Calculated properties

According to r²SCAN, the (010) surface plane of GaTb2Te (Cmcm) has a work function φ of 3.58 eV. At the r²SCAN+rVV10 level, the (310) surface plane of Nb5S4 (I4/m) shows a work function φ of 3.79 eV. According to r²SCAN, the (011) surface of C54 TiSi2 (Fddd) has a work function φ of 4.95 eV. In experiments on TiSi2 (Fddd), the work function is 3.95 eV. At the r²SCAN+rVV10 level, the (10-10) surface of Hf3Sn (P63/mmc) shows a work function φ of 4.15 eV. According to r²SCAN+rVV10, the (111) surface plane of C3NbV5 (C2/m) has a work function φ of 4.33 eV. At the r²SCAN level, the (100) surface plane of diruthenium phosphide (Pnma) shows a work function φ of 4.79 eV. At the r²SCAN level, the (331) surface plane of Pd2SnY (Fm-3m) shows a work function φ of 3.31 eV. According to r²SCAN, the (0001) surface plane of O12Ti6V (R-3) has a work function φ of 4.05 eV.